hexagonal Y8CoIn3 in P6_3mc, (0001) surface plane, terminated by 3 Y, with 3 In beneath | r2SCAN meta-GGA | work function 3.34 eV
orthorhombic TbIrSi in Pnma, (001) surface plane, Tb-terminated, with Si beneath | r2SCAN meta-GGA | work function 2.62 eV
orthorhombic Hf3Cu4Si4 in Immm, (001) surface plane, terminated by half a plane of Hf, with 2 Cu beneath | r2SCAN meta-GGA | work function 4.11 eV
monoclinic Ba8RhPtAu2 in P2/m, (001) surface plane, terminated by half a plane of Au, with 2 Ba beneath | r2SCAN meta-GGA | work function 2.87 eV
triclinic CuV6O15 in P-1, (010) surface plane, terminated by half a plane of O, with Cu beneath | r2SCAN meta-GGA | work function 6.44 eV
antiperovskite La3InO in Pm-3m, (100) surface plane, La2O-terminated, with LaIn beneath | r2SCAN+rVV10 | work function 2.76 eV
B1 ScP, (110) surface plane, ScP-terminated, with ScP beneath | r2SCAN meta-GGA | work function 4.25 eV
hexagonal ErZnAl in P6_3/mmc, (0001) surface plane, ZnAl-terminated, with Er beneath | r2SCAN meta-GGA | work function 4.32 eV